With RPBE//rev-vdW-DF2, we obtain for Mo((CH3)3CN)2(N(CH3)2)2 adsorbed on Mo(110) precovered with 14.3 Al per nm² (surface cell area 1.75 nm²) (remark: the same calculation in rev-vdW-DF2 missed its lab check on clean surfaces) an adsorption energy E_ads (negative = bound) of 1.08 eV and an adsorption energy difference from the bare surface (positive if weaker) of 1.52 eV. With HSE06 on r2SCAN geometries, we obtain for BAs (F-43m) with C on 6.25% of the As sites (2.3×10²¹ cm⁻³) (periodic array of neutral dopants, at the undoped r2SCAN lattice, no spin-orbit coupling) (remark: this method missed its lab check) a hole Drude effective mass of 0.381 m₀ and a bare plasma frequency ω_p of 2.87 eV. Calculations on the band of the Hf-O stretch of OH bonded to Hf (mixed with the bend of OH bonded to Hf; the 3rd highest in wavenumber of 3 such; 2 modes per cell) at the reacting site before the step Hf-O-H* + SiH(NMe2)3 → Hf-O-SiH(NMe2)2* + HNMe2 (earlier: HfCl4 binds at O-H and loses Cl as HCl, then H2O replaces the grafted group's Cl with OH, releasing HCl (three times)) on OH-terminated α-cristobalite SiO2(101) with 4.9 single Si-OH groups per nm² (cell area 1.6 nm²) with rev-vdW-DF2 yield a bond length averaged over the stretching bonds of 2.028 Å. With r2SCAN+rVV10, we obtain for a single adsorbed iridium atom on (111)-oriented platinum strained 3% in biaxial tension (remark: not checked against measurements; functionals disagree on its spin; the slab's magnetism may be an artefact) an activation energy for adatom hopping along the easiest direction of 0.655 eV and an activation energy for adatom exchange with a surface atom of 0.736 eV. Calculations on Zr on Sc's site next to a vacancy of O in cubic Sc2O3 (Ia-3) (charge -1, on the Sc site with 6 O at 2.08 to 2.16 Å, atom: Zr with 5 O at 2.08 to 2.29 Å, part of the defect) with r2SCAN ΔSCF (remark: such values missed their lab check, which had only other elements) yield a Zr 3d BE shift referenced to the zirconium-on-scandium defect with charge +1 of -2.53 eV, an initial-state term of ΔE_B(Zr 3d) (reference: Zr on the Sc site, defect charge +1) of -1.42 eV and a final-state component of the Zr 3d CLS (vs. Zr_Sc with q = +1) of -1.11 eV. With optB88-vdW//rev-vdW-DF2, we obtain for the loss of one O atom from adsorbed CF2O to the Ir(100) surface, leaving CF2* and O* (remark: the same calculation in rev-vdW-DF2 missed its lab check) an activation energy from the adsorbed reactant of 0.53 eV and a transition-state level on the energy profile, with the gas-phase reactant as zero of -0.17 eV. With hybrid DFT (HSE06), we obtain for the oxygen-fluorine pair (O_i–F_i) in Si (net spin moment: 0 μB for charge +1, 1 μB for charge 0) (remark: one charge is never the lowest (negative U)) a ΔQ in the one-dimensional configuration coordinate diagram (+1/0) of 2.87 amu^½ Å and a maximum displacement of any atom between the q = +1 and q = 0 geometries of 0.44 Å. With hybrid DFT (HSE06), we obtain for interstitial H near the interface of SiO2 on GaN(1-100) (2.9 Å into the amorphous SiO2 from interface 2, bonded to 1 O at charge +1, bonded to 2 Ga at charge -1) (remark: one site in one model; one charge is only metastable; its depth differs with its charge; this method missed its lab check; includes rebonding) a ΔQ = (Σ m_i ΔR_i²)^½ between charge states +1 and 0 of 4.3 amu^½ Å. Calculations on the reaction O-H* + O-Al(NMe2)2* → (O)2Al(NMe2)* + HNMe2 (later ligand exchange; following O-H* + Al(NMe2)3 → O-Al(NMe2)2* + HNMe2; the grafted Al is bonded to one O and one OH of the surface) on α-Al2O3(0001) bearing 15.3 bridging OH per nm² (hydroxylated) (1.37 nm² supercell) with r2SCAN+rVV10 (remark: this method missed its lab check on barriers; the path ends above the lowest product, and the step's own rise may be far lower) yield an overall barrier for reaction and desorption, taken as the largest uphill energy difference from any earlier to any later state of 0.82 eV. With DFT (PBEsol), we obtain for monolayer In2SeTe2 in the α-In2Se3 structure with atomic sequence Se–In–Te–In–Te from bottom to top (relaxed from a polar starting structure with the fourfold-coordinated metal at the bottom and the sixfold-coordinated one on top) (remark: not checked against measurements; rough, as the gap is nearly or fully closed; another form is lower than the polar one; a negative gap means that bands overlap) a theoretical energy band gap of -0.08 eV. Calculations on Se-site-doped 2H-WSe2 (P63/mmc) with an atomic ratio Cl/(Se + Cl) of 2.08% (6.7×10²⁰ cm⁻³) (non-SOC calculation, bulk layered phase, ordered array of charge-neutral dopants, undoped lattice constants from r2SCAN+rVV10) with HSE06 on r2SCAN+rVV10 geometries (remark: this method missed its lab check; the sampled k-points may miss some valleys) yield an optical mass of the pristine host at the same free-electron density with compensating jellium of 0.526 m₀ and an unscreened plasma energy ħω_p of the undoped host at the same electron density in jellium of 1.33 eV. Calculations on the 11 non-hydroxyl O atoms (those within 4 Å of the defect) at interstitial H (charge -1; as a hydroxyl; nearest metals In at 2.4 Å, Ga at 2.5 Å, In at 2.5 Å, In at 2.6 Å and Zn at 2.7 Å) in amorphous In-Ga-Zn-O (In:Ga:Zn = 4:1:1) with DFT (r2SCAN) (remark: not checked against measurements; a learned potential made the glass; it may ionize in a larger cell; metals trap two of the electrons, and in HSE06 such forms are almost never as stable as charge +1; includes a lasting rearrangement of the glass; without the cell's charged background, about 0.2 eV higher per unit of positive charge) yield an average initial-state O 1s core-level binding energy shift relative to the same atoms in the defect-free structure of 0.06 eV.